{"compound": "RhMgLa2Sr", "space_group": "P4/mmm", "method": "DFT-r2SCAN", "V/N [Å³ per atom]": 34.0}
{"compound": "Rh4Y3As4", "space_group": "Immm", "method": "DFT-r2SCAN", "V/N [Å³ per atom]": 17.9}
{"compound": "KFr3F4", "space_group": "Cmmm", "method": "DFT-r2SCAN", "V/N [Å³ per atom]": 26.8}
{"compound": "IrHg2Br8", "space_group": "C2/m", "method": "r2SCAN+rVV10", "V/N [Å³ per atom]": 29.4}
{"compound": "Ag2LiRbBr4", "space_group": "I222", "method": "r2SCAN+rVV10", "V/N [Å³ per atom]": 28.2}
{"compound": "Bi2Ba6PS", "space_group": "P21/c", "method": "r2SCAN+rVV10", "V/N [Å³ per atom]": 42.0}
{"compound": "C24H31KN4O16", "space_group": "P-1", "method": "r2SCAN+rVV10", "V/N [Å³ per atom]": 9.3}
{"compound": "RbAgInF6", "space_group": "C2", "method": "DFT-r2SCAN", "V/N [Å³ per atom]": 19.2}
{"compound": "FeF3·9H2O", "space_group": "R3", "method": "r2SCAN+U+rVV10", "V/N [Å³ per atom]": 8.8}
{"compound": "BiAlGa", "space_group": "P21/m", "method": "DFT-r2SCAN", "V/N [Å³ per atom]": 23.4}
{"compound": "RaSb", "space_group": "P-62m", "method": "r2SCAN+rVV10", "V/N [Å³ per atom]": 46.4}
{"compound": "BaK2GeO4", "space_group": "I-4", "method": "DFT-r2SCAN", "V/N [Å³ per atom]": 19.9}